With PBEsol on HSE06 geometries, we obtain for rhodium at the titanium position (Rh_Ti) in rutile TiO2 (q = +1, S = 1, approx. Cs point group) an integrated spin density summed over all O sites of 1.06 electrons, an integrated spin density summed over all Rh sites of 0.92 electrons and an integrated spin density summed over all Ti sites of 0.01 electrons.
With r2SCAN on HSE06 geometries, we obtain for the oxygen-sulfur pair (O_i–S_O) in alpha-quartz SiO2 (defect charge -1, electron spin 1/2, point symmetry ~C1) (remark: this charge is never the stable one) an integrated spin density summed over all O sites of 0.28 electrons, an integrated spin density summed over all S sites of 0.73 electrons and an integrated spin density summed over all Si sites of -0.01 electrons.